Crystal & Case & experiment & Functional & Calculated bandgap [eV] \\
\hline
fcc palladium & biaxial ε$_{∥}$ = -1.5%, (111) plane & unstrained Pd (Fm-3m): band gap 0 eV (a metal, no gap) & HISS & 0.00 \\